First-principles data

With DFT-HSE06, we obtain for B<sub>5</sub>P<sub>2</sub>AsSb<sub>2</sub> in R3m (R3m ordered phase, 12% dissimilar pairs) an energy relative to the R3m ordering with 25% unlike pairs of 0.296 meV atom⁻¹.

With r²SCANh, we obtain for ordered Mg<sub>0.4</sub>Hg<sub>0.4</sub>Zn<sub>0.2</sub>Te in R3m (R3m ordered phase, 12% dissimilar pairs) (remark: doubtful: it includes the strain energy of another functional's geometry) an energy relative to the R3m ordering with 25% unlike pairs of 2.022 meV atom⁻¹.

With SOGGA, we obtain for ordered HgS<sub>0.5</sub>Se<sub>0.5</sub> in R3m (R3m ordered phase, 12% dissimilar pairs) (remark: doubtful: it includes the strain energy of another functional's geometry) an energy relative to the R3m ordering with 25% unlike pairs of -0.174 meV atom⁻¹.